DFT results

Q: What does HSE06+SOC give for SrWON2 (space group P1, no. 1)?
A: The σ/τ (undoped, best-conducting axis, 900 K) is 0.0031 ×10¹⁸ per Ω m s, the σ_2/τ (undoped, 900 K) is 0.0021 ×10¹⁸ per Ω m s and the σ_3/τ (undoped, 900 K) is 0.0010 ×10¹⁸ per Ω m s.